CrMoN2 (chromium molybdenum nitride) (R-3m) by WC (remark: not the ground state; doubtful: it includes the strain energy of another functional's geometry) → E_form -0.4 eV per atom
BaFe2SnO6 (barium iron tin oxide) (R32) by GGA-PBEsol → E_form -1.6 eV per atom
Ga5AlN6 (gallium aluminum nitride) (P3m1) by GGA-PBEsol → E_form -0.8 eV per atom
Ba4As3 (barium arsenide) (I-43d) by MACE-MPA-0 (machine-learned potential) → E_form -1.1 eV per atom
BaSrRuSnO6 (I-4) by MACE-MPA-0 (machine-learned potential) → E_form -2.1 eV per atom
Mo6LiS8 (R-3) by GGA-PBE → E_form -0.8 eV per atom
CO2 (P3221) by PW91 → E_form -0.8 eV per atom
Zr3In2Ga3 intermetallic (P-6m2) by GGA-PBE → E_form -0.3 eV per atom